Calculated properties

- PRhF6 in R-3: PBEsol (remark: without LO-TO splitting) highest optical phonon frequency at Γ 766 cm^-1
- NiV$_{2}$ in No. 69: HSEsol (remark: without LO-TO splitting) highest optical phonon frequency at Γ 315 cm^-1
- GaTi$_{2}$HfB in No. 123: HSE06 (remark: without LO-TO splitting) highest optical phonon frequency at Γ 719 cm^-1
- CrV$_{3}$Ti$_{2}$ in No. 166: HSE06 (remark: without LO-TO splitting) highest optical phonon frequency at Γ 303 cm^-1
- PbIn$_{2}$BaCl$_{6}$ in No. 146, on the lattice of SrIn2PbCl6: PBEsol (remark: without LO-TO splitting) highest optical phonon frequency at Γ 232 cm^-1
- InPtRhHf in No. 119: PBEsol (remark: without LO-TO splitting) highest optical phonon frequency at Γ 187 cm^-1
- ordered Sn$_{0.25}$Ge$_{0.75}$O in No. 1, +2.25% biaxial strain in the (001) plane: r2SCAN+rVV10 (remark: without LO-TO splitting) highest optical phonon frequency at Γ 586 cm^-1
- AlB2-type hafnium diboride in No. 191, +2% uniaxial strain along [1-100]: SOGGA (remark: without LO-TO splitting) highest optical phonon frequency at Γ 823 cm^-1
- In$_{3}$LiP$_{2}$Se$_{2}$ in No. 115: r²SCAN (remark: without LO-TO splitting) highest optical phonon frequency at Γ 357 cm^-1
- SrPtAs2 in P2/m: PET-OMAD-S (machine-learned potential) (remark: without LO-TO splitting) highest optical phonon frequency at Γ 233 cm^-1
- chalcopyrite magnesium germanium phosphide, at 1.5 GPa: HSE06 (remark: without LO-TO splitting) highest optical phonon frequency at Γ 403 cm^-1
- ordered Zr$_{0.75}$Ti$_{0.25}$O$_{2}$ in No. 215: rigid-ion Morse (force field) (remark: without LO-TO splitting) highest optical phonon frequency at Γ 879 cm^-1
- VTaTi$_{2}$Ge$_{2}$ in No. 115, on the lattice of Ti2ZrVGe2: PET-MAD-S 1.6 (machine-learned potential) (remark: without LO-TO splitting) highest optical phonon frequency at Γ 269 cm^-1
- AuNi$_{4}$ in No. 12, on the lattice of Pt4Au: PBEsol (remark: without LO-TO splitting) highest optical phonon frequency at Γ 186 cm^-1
- AuAgIr$_{2}$Lu$_{4}$C$_{2}$ in No. 139, +2.25% shear strain between [100] and [001]: MACE-MPA-0 (machine-learned potential) (remark: without LO-TO splitting) highest optical phonon frequency at Γ 905 cm^-1
- CdCu$_{2}$GeSSe$_{3}$ in No. 8, at 3 GPa: PBEsol (remark: without LO-TO splitting) highest optical phonon frequency at Γ 357 cm^-1
- Lu$_{2}$Ac$_{2}$Te$_{5}$S in No. 8: r²SCAN (remark: without LO-TO splitting) highest optical phonon frequency at Γ 213 cm^-1
- Ag$_{2}$SiSe$_{3}$ in No. 15: PBEsol (remark: without LO-TO splitting) highest optical phonon frequency at Γ 413 cm^-1
- InAu$_{3}$Sc$_{4}$ in No. 166, at 1.5 GPa: PET-OMat-S (machine-learned potential) (remark: without LO-TO splitting) highest optical phonon frequency at Γ 214 cm^-1
- Cs3TaS2Se2 in Fmm2: HSE06 (remark: without LO-TO splitting) highest optical phonon frequency at Γ 437 cm^-1
- SnScTe in No. 129, at 2 GPa: HSE06 (remark: without LO-TO splitting) highest optical phonon frequency at Γ 210 cm^-1
- Rb$_{3}$BAs$_{2}$ in No. 15, at 4.5 GPa: PET-MAD-S 1.6 (machine-learned potential) (remark: without LO-TO splitting) highest optical phonon frequency at Γ 1062 cm^-1
- Mg4P6Sb12S in I-43m: MACE-MPA-0 (machine-learned potential) (remark: without LO-TO splitting) highest optical phonon frequency at Γ 359 cm^-1
- CdSn2Se2Te in P3m1: r²SCAN (remark: without LO-TO splitting) highest optical phonon frequency at Γ 149 cm^-1